Computed values

Q: What does HSE06 give for substitutional Cr on the Ti site (Cr_{Ti}) in anatase (titanium dioxide) (net magnetization 1 μB (q = +3), 2 μB (q = +2)) (remark: the same atoms are lower as another defect; the spin is unsure)?
A: The configuration-coordinate difference ΔQ between the q = +3 and q = +2 equilibrium geometries is 3.13 amu^½ Å and the max. atomic displacement, +3/+2 is 0.23 Å.

Q: What does LDA give for polar o-ZrO2 with 12.5% of the cations replaced by Sc and 3.12% of the O sites left vacant as compensation ((001) thin film under 0% biaxial strain, one quasirandom Zr28Sc4O62 supercell) (remark: not checked against measurements; the polar phase is strongly distorted)?
A: The mean static dielectric constant at fixed strain is 39.0, the low-frequency dielectric constant along the growth direction at constant strain is 64.1, the average high-frequency dielectric constant ε_∞ is 5.39, the ε_11^S (static, a = long axis) is 22.6, the constant-strain static dielectric constant, b-axis component is 30.4 and the static relative permittivity ε_r along the polar c-axis at constant strain is 64.1.

Q: What does LAK on r²SCAN geometries give for a Zn atom (bonded to 4 O; 3.57 Å from the defect) at interstitial H (charge -1; as H on metal; nearest metals Zn at 1.8 Å, In at 2.0 Å, Zn at 2.0 Å, Ga at 3.1 Å and Zn at 3.6 Å) in In-Ga-Zn oxide (amorphous, 1:3:2 metal atomic ratio) (remark: such values missed their lab check; a learned potential made the glass; usually not the lowest form at this charge; includes a lasting rearrangement of the glass)?
A: The C_Q(⁶⁷Zn) is 26.6 MHz.

Task: estimate the r²SCAN on HSE06 geometries result for Ta on Hf's site in HfO2 [Pca21] (charge 0, spin 1/2, about C1 symmetry, nucleus: O with 1 Ta at 2.13 Å and 3 Hf at 2.13 to 2.23 Å, 2.13 Å from the atom with the most spin) (remark: the electron may be partly the host's own).
Answer: ¹⁷O quadrupole coupling constant -1.90 MHz and net spin within the atom's Voronoi cell 0.042 electrons